DFT results

Crystal & Space group & Case & Method & Remark & b(⁹¹Zr) (axial hf coupling, A∥ = a + 2b) [MHz] \\
\hline
monoclinic ZrO2 & P21/c & N on O's site next to Nb on Zr's site, charge -1, spin 1/2, on the O site with 4 Zr at a mean 2.21 Å, about C1 symmetry, nucleus: Zr with 7 O at 2.05 to 2.28 Å, 3.43 Å from the atom with the most spin & r2SCAN on HSE06 geometries & hardly checked against measurements for such a metal; the isotropic part lacks core polarization; in a test radical the isotropic part was over 25% off the all-electron value & 0.55 \\